First-principles data

[HSE06] diamond cubic Si (Fd-3m), Bi on Si's site next to Sb on Si's site: transition level above valence band (+2/+1) = 0.79 eV, transition level below conduction band (+2/+1) = 0.36 eV, transition level above valence band (+1/0) = 0.87 eV, transition level below conduction band (+1/0) = 0.28 eV
[r2SCAN] Sm2Co5Ga2 (R-3m), (0001) surface, ending in Co over Sm and, on the other side, ending in Sm over 3 Co: mean surface energy = 1.46 J/m², mean tensile surface stress averaged over directions = 3.5 N/m
[CCSD(T) embedded in RPA+] C, S migration by the interstitial mechanism, diamond-cubic, charge 0 (remark: HSE06's own value at that k-point differs by 0.47 eV from that with the cell's usual sampling, so the defect's levels disperse or its state differs): migration barrier (in all three dimensions) = 3.79 eV
[HSE06] HfSiO4 (hafnium silicate) (I41/amd), Si–H complex (Si_{Hf}–H_{i}) (remark: some electrons of Si_Hf–H_i(-3) may be the host's own; shallow levels aren't counted): lowest stable charge = -3 e